DFT results

Crystal  Theory  net energy change on hopping [eV]  Migration barrier E_m [eV]
H diffusion along Si¹⁺–O–Si⁴⁺ at the Si(110)/SiO2 interface (model D, crossing 16, Si–O–Si angle 140°)  HSE06 (CP2K, on relaxed structures)  -0.0649  1.03
S migration along the Sn(Si¹⁺ site)–Te(O site)–Sn(Si⁴⁺ site) path at the Si(111)/SiO2 interface (model C, across 30, Si–O–Si angle 144°)  PET-MAD (a learned potential)  -0.0162  0.281
Si jump Si³⁺ → Ge → Si⁴⁺ with germanium in place of the bridging oxygen in Si(001)/SiO2 interface model A (across no. 1, Si-O-Si bond angle of 118°)  r2SCAN (VASP, on a learned potential's structure)  -0.589  0.247
B hopping along Si⁰-Ge(for Si¹⁺)-O at a Si(110)/SiO2 interface, model A (entry 77: Si-Si 2.39 Å, Si-O-Si 164°)  HSE06 (CP2K, on relaxed structures)  -1.48  0
C hopping along O-Si³⁺-O in amorphous SiO2 with an oxygen vacancy (around 1: Si-O-Si 115° and 127°) at +0.2% strain  PET-MAD (a learned potential)  0.408  0.659
B diffusion hop along the Ge–N_O–Si²⁺ path in Si(001)/SiO2 interface model A (Ge replacing one Si²⁺, across site 14, ∠Si–O–Si = 142°) at a strain of +7.0%  PET-MAD (a learned potential, repeats: 2x2x1)  0.540  2.33
S migration along Si³⁺–O–Si⁴⁺ in model C of the Si(110)/SiO2 interface (across site 12, Si–O–Si bond angle 136°)  r2SCAN (VASP, on a learned potential's structure)  -0.138  0.851
Li hopping along O-Si⁴⁺-P(for O) in amorphous SiO2, model E (around 20: Si-O-Si 120° and 127°)  PET-MAD (a learned potential)  -0.101  0.292
O hopping along Si⁰-Sn(for Si³⁺)-GeH2(for O) at a Si(111)/SiO2 interface, model E (entry 33: Si-Si 2.43 Å, Si-O-Si 131°)  PET-MAD (a learned potential)  0.540  1.58
interfacial H migration in Si(110)/SiO2 (path Si⁰→Si²⁺→CH2, CH2 on the O site, strain ε = +3.0%, model H, entry #20: r(Si–Si) = 2.40 Å, θ(Si–O–Si) = 129°)  HSE06 (CP2K, on a learned potential's structure)  0.705  1.82
one Ge atom moving from O to O past the C-substituted Si⁴⁺ site at the interface between (110) silicon and SiO2 (model A, Si-O-Si angles of 131° and 129° around site 12) under a strain of +4.0%  r2SCAN (VASP, on a learned potential's structure)  0.0592  2.77
O hopping along Ge(for Si⁴⁺)-CH2(for O)-Si⁴⁺ in amorphous SiO2, model G (across 21: Si-O-Si 130°)  PET-MAD (a learned potential, repeats: 2x2x1)  -0.980  2.03
N hop via Si(0)-Si(3+)-CH2 (CH2 on the O site, Si(110)/SiO2 interface, model A, entry no. 19, r(Si-Si) = 2.37 Å, θ(Si-O-Si) = 139°)  PET-MAD (a learned potential)  1.91  2.48
O hopping along Si⁰-Si²⁺-CH2(for O) at a Si(111)/SiO2 interface, model C (entry 45: Si-Si 2.42 Å, Si-O-Si 139°)  PET-MAD (a learned potential)  1.99  4.61
phosphorus diffusing by the O-Si⁴⁺-O route where SiO2 meets the Si(001) substrate (interface model A, around site 21, Si-O-Si bridging angles 144° and 139°)  HSE06 (VASP, on relaxed structures)  0.845  0.845
oxygen migration along the O–Si⁴⁺–O path in a-SiO2 (model D, site 40, Si–O–Si angles 123° and 128°)  PET-MAD (a learned potential)  1.41  2.50
O hopping along NH(for O)-Si⁴⁺-CH2(for O) in amorphous SiO2, model D (around 18: Si-O-Si 116° and 148°)  PET-MAD (a learned potential)  -1.32  3.47
germanium diffusing by the O-Si⁴⁺-O route where SiO2 meets the Si(001) substrate (interface model A, around site 1, Si-O-Si bridging angles 118° and 132°)  PET-MAD (a learned potential)  -0.654  0
Si(001)/SiO2 interface model A with Se migrating along the 140° Si3+–O–Si4+ linkage across site 12  HSE06 (CP2K, on a learned potential's structure, auxiliary basis: admm-tz2p)  0.0218  1.41
antimony diffusion step at the Si(001)/SiO2 boundary following Si²⁺–Si³⁺–O (entry 6 in structural model B, with Si–Si = 2.32 Å and Si–O–Si = 137°)  HSE06 (VASP, on relaxed structures)  0.543  1.38
As migration along the Si⁰–Si³⁺–O path at the Si(111)/SiO2 interface (model A, entry 3, Si–Si = 2.34 Å, Si–O–Si = 124°)  PET-MAD (a learned potential)  2.92  2.92
silicon moving by the Si(0)-Si(2+)-O route at the boundary of SiO2 with (110)-oriented silicon (entry 25 of model D, Si-Si length 2.35 Å, Si-O-Si angle 134 deg)  PET-MAD (a learned potential)  0.823  1.28
Li migration in the +1 charge state along the Si⁰–Si²⁺–O path at the Si(001)/SiO2 interface under +4.0% strain (model A, entry 20, Si–Si distance 2.36 Å, Si–O–Si angle 139°)  PET-MAD (a learned potential)  -0.831  0.143
B hopping along Si²⁺-Si³⁺-O at a Si(001)/SiO2 interface, model B (entry 6: Si-Si 2.32 Å, Si-O-Si 137°) at +6.0% strain  PET-MAD (a learned potential)  0.502  1.68